Computed values

## Si dangling bond back-bonded to three O atoms near the interface of SiO2 on Si0.5Ge0.5(001) strained to Si, 3.6 Å into the amorphous SiO2 from interface 2, total charge 0, reaction: Si-H + H′2 → Si-H′ + HH′
RPBE results
remark: one path at one site in one model; an end point may not be fully relaxed; the same calculation in HSE06 missed its lab check
initial-state energy relative to the isolated neutral passivated site and gas-phase H2: 0.63 eV
relative energy of the transition structure (zero: neutral passivated defect alone + gaseous H2): 2.81 eV